Calculated properties

compound & case & method & remark & result \\
\hline
gaseous HfCp(NH2)3 & name: triamido(cyclopentadienyl)hafnium & r2SCAN-D4//ωB97X-D3(BJ) & not checked against measurements & ionization energy without geometry relaxation 7.94 eV; AIE 7.54 eV \\
gaseous CF2BrCF2Br & name: 1,2-dibromotetrafluoroethane & CCSD(T)//ωB97X-D3(BJ) & - & ionization energy without geometry relaxation 11.39 eV; AIE 10.68 eV \\
gaseous GaMe2(SH) & name: dimethyl(sulfanyl)gallium & r2SCAN-D4//ωB97X-D3(BJ) & not checked against measurements & ionization energy without geometry relaxation 9.35 eV; AIE 8.84 eV; adiabatic electron affinity 0.29 eV; E(neutral) − E(anion) at the anion's equilibrium geometry 1.19 eV \\
gaseous SnH3(SiH3) & name: trihydrido(silyl)tin & CCSD(T)//ωB97X-D3(BJ) & not checked against measurements & ionization energy without geometry relaxation 10.16 eV; AIE 9.14 eV \\
gaseous TaO(NH2) & name: amidooxotantalum & B2GP-PLYP-D3(BJ)//ωB97X-D3(BJ) & not checked against measurements & ionization energy without geometry relaxation 7.11 eV; AIE 7.05 eV; electron affinity at the fixed neutral geometry 0.83 eV; adiabatic electron affinity 1.01 eV; E(neutral) − E(anion) at the anion's equilibrium geometry 1.26 eV \\
gaseous CF2CFCF2 & name: pentafluoroallyl radical & ωB97M-V//ωB97X-D3(BJ) & not checked against measurements & ionization energy without geometry relaxation 8.04 eV; electron affinity at the fixed neutral geometry 0.15 eV; E(neutral) − E(anion) at the anion's equilibrium geometry 2.42 eV \\
gaseous WF5(OSiMe3) & name: pentafluoro(trimethylsiloxo)tungsten & B2GP-PLYP-D3(BJ)//ωB97X-D3(BJ) & not checked against measurements & ionization energy without geometry relaxation 11.31 eV; AIE 10.00 eV; electron affinity at the fixed neutral geometry 1.72 eV; adiabatic electron affinity 2.38 eV; E(neutral) − E(anion) at the anion's equilibrium geometry 3.02 eV \\
gaseous W(C6H6) & name: (benzene)tungsten & CCSD(T)//ωB97X-D3(BJ) & not checked against measurements; a ground state's spin is unsure & ionization energy without geometry relaxation 6.02 eV; AIE 6.04 eV; electron affinity at the fixed neutral geometry 0.99 eV; adiabatic electron affinity 1.04 eV; E(neutral) − E(anion) at the anion's equilibrium geometry 1.01 eV \\
gaseous SbOCl3 & name: trichlorooxoantimony & PBE0-D3(BJ)//ωB97X-D3(BJ) & not checked against measurements & ionization energy without geometry relaxation 10.73 eV; AIE 10.10 eV; electron affinity at the fixed neutral geometry 1.95 eV; adiabatic electron affinity 3.12 eV; E(neutral) − E(anion) at the anion's equilibrium geometry 4.24 eV \\
gaseous TaCl3Br & name: bromotrichlorotantalum & B2GP-PLYP-D3(BJ)//ωB97X-D3(BJ) & not checked against measurements & ionization energy without geometry relaxation 7.32 eV; AIE 6.94 eV; electron affinity at the fixed neutral geometry 1.52 eV \\
gaseous AuMe(CO) & name: carbonyl(methyl)gold & ωB97M-V//ωB97X-D3(BJ) & not checked against measurements & ionization energy without geometry relaxation 9.43 eV; AIE 9.13 eV; adiabatic electron affinity 0.13 eV; E(neutral) − E(anion) at the anion's equilibrium geometry 0.83 eV \\
gaseous SnH2Et & name: ethyldihydridotin & r2SCAN-D4//ωB97X-D3(BJ) & not checked against measurements & ionization energy without geometry relaxation 7.80 eV; AIE 7.11 eV; electron affinity at the fixed neutral geometry 1.07 eV; adiabatic electron affinity 1.71 eV; E(neutral) − E(anion) at the anion's equilibrium geometry 2.05 eV \\
gaseous WCp2H & name: bis(cyclopentadienyl)hydridotungsten & B2GP-PLYP-D3(BJ)//ωB97X-D3(BJ) & not checked against measurements & ionization energy without geometry relaxation 6.12 eV; AIE 5.98 eV; electron affinity at the fixed neutral geometry 0.57 eV; adiabatic electron affinity 0.76 eV; E(neutral) − E(anion) at the anion's equilibrium geometry 0.81 eV \\
gaseous SnH2(NCMe) & name: (acetonitrile)dihydridotin & ωB97M-V//ωB97X-D3(BJ) & not checked against measurements & ionization energy without geometry relaxation 7.50 eV; AIE 7.01 eV; AEA (anion consists of loosely bound fragments) 1.03 eV; vertical photodetachment energy of the anion (loosely associated fragments) 1.59 eV \\
gaseous TeI4 & name: tellurium tetraiodide & B2GP-PLYP-D3(BJ)//ωB97X-D3(BJ) & not checked against measurements & ionization energy without geometry relaxation 8.34 eV; adiabatic ionization energy (rearranged cation) 7.96 eV; adiabatic electron affinity 3.60 eV \\
gaseous V(NMe2)2 & name: bis(dimethylamido)vanadium & ωB97M-V//ωB97X-D3(BJ) & not checked against measurements & ionization energy without geometry relaxation 6.47 eV; AIE 6.09 eV \\
gaseous InMe2(iBu) & name: isobutyldimethylindium & r2SCAN-D4//ωB97X-D3(BJ) & not checked against measurements & ionization energy without geometry relaxation 8.18 eV; AIE 7.28 eV; adiabatic electron affinity 0.40 eV; E(neutral) − E(anion) at the anion's equilibrium geometry 1.08 eV \\
gaseous ZrF3 & name: zirconium trifluoride & CCSD(T)//ωB97X-D3(BJ) & - & ionization energy without geometry relaxation 8.19 eV \\
gaseous n-Si4H10 & name: tetrasilane & PBE0-D3(BJ)//ωB97X-D3(BJ) & - & ionization energy without geometry relaxation 9.57 eV; AIE 8.64 eV \\
gaseous NbOBr3 & name: tribromooxoniobium & r2SCAN-D4//ωB97X-D3(BJ) & not checked against measurements & ionization energy without geometry relaxation 10.50 eV; AIE 10.56 eV; electron affinity at the fixed neutral geometry 1.66 eV; adiabatic electron affinity 2.19 eV; E(neutral) − E(anion) at the anion's equilibrium geometry 2.49 eV \\
gaseous Me2CO & name: acetone & r2SCAN-D4//ωB97X-D3(BJ) & this method's mean absolute error is over its lab check's limit & ionization energy without geometry relaxation 9.43 eV \\
gaseous Ti(OiPr)4 & name: tetraisopropoxotitanium (TTIP) & PBE0-D3(BJ)//ωB97X-D3(BJ) & not checked against measurements & ionization energy without geometry relaxation 8.71 eV; AIE 8.29 eV; adiabatic electron affinity 0.39 eV; E(neutral) − E(anion) at the anion's equilibrium geometry 1.20 eV \\
gaseous AgO & name: silver monoxide & B2GP-PLYP-D3(BJ)//ωB97X-D3(BJ) & not checked against measurements & ionization energy without geometry relaxation 9.07 eV; AIE 8.85 eV; electron affinity at the fixed neutral geometry 1.21 eV; adiabatic electron affinity 1.26 eV; E(neutral) − E(anion) at the anion's equilibrium geometry 1.32 eV \\
gaseous AlH2(nBu) & name: butyldihydridoaluminium & ωB97M-V//ωB97X-D3(BJ) & - & ionization energy without geometry relaxation 9.56 eV; AIE 8.57 eV \\
gaseous SiH2(NHMe2) & name: (dimethylamine)dihydridosilicon & r2SCAN-D4//ωB97X-D3(BJ) & not checked against measurements & ionization energy without geometry relaxation 7.17 eV; AIE 6.55 eV \\
gaseous LuCl2 & name: lutetium dichloride & CCSD(T)//ωB97X-D3(BJ) & not checked against measurements & ionization energy without geometry relaxation 7.02 eV; AIE 6.96 eV; electron affinity at the fixed neutral geometry 1.68 eV; adiabatic electron affinity 1.82 eV; E(neutral) − E(anion) at the anion's equilibrium geometry 1.87 eV \\
gaseous SnCl(OH)3 & name: chlorotrihydroxotin & B2GP-PLYP-D3(BJ)//ωB97X-D3(BJ) & not checked against measurements & ionization energy without geometry relaxation 11.98 eV; AIE 10.80 eV; electron affinity at the fixed neutral geometry 0.51 eV; adiabatic electron affinity 1.59 eV; E(neutral) − E(anion) at the anion's equilibrium geometry 3.27 eV \\
gaseous IrH(PF3) & name: hydrido(trifluorophosphine)iridium & r2SCAN-D4//ωB97X-D3(BJ) & not checked against measurements & ionization energy without geometry relaxation 8.16 eV; AIE 7.95 eV; electron affinity at the fixed neutral geometry 1.16 eV; E(neutral) − E(anion) at the anion's equilibrium geometry 2.97 eV \\
gaseous ZnMe(OAc) & name: (acetato)(methyl)zinc & r2SCAN-D4//ωB97X-D3(BJ) & not checked against measurements & ionization energy without geometry relaxation 9.72 eV; AIE 9.36 eV \\
gaseous NbO(OMe)3 & name: trimethoxooxoniobium & ωB97M-V//ωB97X-D3(BJ) & not checked against measurements & ionization energy without geometry relaxation 10.29 eV; AIE 9.50 eV; adiabatic electron affinity 0.07 eV; E(neutral) − E(anion) at the anion's equilibrium geometry 1.22 eV \\
gaseous IrMe & name: methyliridium & ωB97M-V//ωB97X-D3(BJ) & not checked against measurements & ionization energy without geometry relaxation 8.32 eV; AIE 8.30 eV; electron affinity at the fixed neutral geometry 0.91 eV; adiabatic electron affinity 0.97 eV; E(neutral) − E(anion) at the anion's equilibrium geometry 0.96 eV \\
gaseous In(OEt)3 & name: triethoxoindium & PBE0-D3(BJ)//ωB97X-D3(BJ) & not checked against measurements & ionization energy without geometry relaxation 9.13 eV; AIE 8.46 eV; adiabatic electron affinity 1.49 eV; E(neutral) − E(anion) at the anion's equilibrium geometry 2.67 eV \\